compound & system & method & remark & overall reaction barrier, maximum energy rise from any state to a subsequent state, including product desorption [eV] \\
\hline
α-cristobalite SiO2(101) terminated by 4.9 non-geminal single silanol groups per nm² & reaction O-H* + CrCp2 → O-Cr(C5H5)* + CpH (first ligand exchange), lateral cell area of 1.63 nm² & rev-vdW-DF2//r2SCAN+rVV10 & r2SCAN+rVV10 missed its lab check on barriers; a spin crossing wasn't calculated; the path ends above the lowest product, and the step's own rise may be far lower & 1.62 \\